Calculated properties

With r2SCAN-L, we obtain for Al4NSb3 in No. 121 (+1.5% strain applied along the [110] axis) a strain energy of 1.533 meV atom⁻¹ and a uniaxial stress σ (positive in tension) of 1.501 GPa.
Calculations on RuPtCuAl in No. 47 with SCAN yield a density of states N(E) averaged over approximately EF ± 0.2 eV of 0.753 states/eV per atom and a mean Fermi speed of 3.199 10⁵ m/s.